Simulation summary

According to r2SCAN+rVV10 with HSE06 band edges, a film of Ni(001) on YTaO4(−111) has a φBn of 1.90 eV.
According to r2SCAN with hybrid band edges, a-Ge0.9Mg0.1O1.9 deposited on GaN (remark: a learned potential made the glass; this method failed a lab check: barrier for electrons) has a ΔEc (Ge0.9Mg0.1O1.9 relative to GaN) of 0.862 eV.